DFT results

K$_2$Li$_8$TaNbO$_{10}$ in P1 by DFT-HSE06 (remark: doubtful: it includes the strain energy of another functional's geometry) -> mixing energy relative to KLi$_4$NbO$_5$ and KLi$_4$TaO$_5$ in the P-1 structure -0.134 meV per atom